Simulation summary

PBEsol predicts that GaAlNiCoIr2Hf2 (I212121, #24) has a V/N of 14.6 Å³ per atom.
r2SCAN predicts that Ni5S8 (C2/m, #12) has an average DOS within approximately ±0.4 eV of the Fermi level of 0.579 states/eV per atom.
r²SCAN+D3(BJ) gives a neutral Se-on-S antisite (site 2 of 5) in Mo3TiS5Se3 (Cm, #8) (24-atom supercell, elemental reference states) a formation enthalpy of 0.43 eV.
SevenNet-0 (machine-learned potential) gives the (11-20) facet of GeHfO3 (R3m, #160) (film 11.5 angstroms in thickness) a surface energy σ of 0.54 J m⁻².